First-principles data

Sr2AlGe3 in Pnma, No. 62; r2SCAN+rVV10; enthalpy of formation: -0.6 eV/atom
Ba3Hf2O7 in I4/mmm; r2SCAN; enthalpy of formation: -3.5 eV/atom
Ca2Pt3Si5 in Ibam, No. 72; r2SCAN; enthalpy of formation: -0.9 eV/atom
Ta5Mo11 in P4/mmm, No. 123; r2SCAN; enthalpy of formation: -0.2 eV/atom
LaNi4Si in Cmmm, No. 65; LDA; enthalpy of formation: -0.6 eV/atom
ordered Na0.125Li2.875NbO4 in Cm, No. 8; HSE06; enthalpy of formation: -2.5 eV/atom
Li4Fe5Ti2O12 in P21, No. 4; r2SCAN+U; enthalpy of formation: -2.2 eV/atom
Hf7Sn8NbF48 in I4/mmm; r2SCAN0; enthalpy of formation: -3.4 eV/atom